Calculated properties

Q: What does DD-r²SCANH give for an As-for-Se substitution in ordered SrSe0.8Te0.2 (No. 87) (1 of 16 replaced) (remark: doubtful)?
A: The calculated widest gap near the Fermi level is 1.755 eV.

Q: What does r²SCAN+SOC give for La2AgCu3As4 (No. 21)?
A: The density of states within about 0.4 eV of the Fermi level is 0.188 states/eV per atom.